DFT results

When neutral interstitial Li (Liᵢ) in rhombohedral LaOH (R3̄m) (24-atom simulation cell) is calculated with DFT-PBEsol, the calculated largest energy gap near the Fermi level is 2.329 eV and the calculated HOMO-LUMO energy gap ΔE_HL is 0.037 eV.
When cubic plutonium dodecaboride(0 0 1) surface (Fm3̄m) (11.1 Å thick layer) is calculated with DFT (r2SCAN), the D(E) averaged from about 0.2 eV below to about 0.2 eV above E_F is 0.186 states/eV per atom, the spin polarization around the Fermi energy is 2.63 % and the maximum site-projected spin moment is 4.817 Bohr magnetons.